{"formula": "Hf3NiGe2 (100) surface", "sg": "Pnma, no. 62", "case": "5.3-Å-thick slab", "xc": "DFT-HSE06", "remark": "doubtful", "calculated smallest direct gap [eV]": 0.382}